Computed values

[DFT-r2SCAN] MgCdSi2P4 (I-4, no. 82): volume = 21.0 Å³ per atom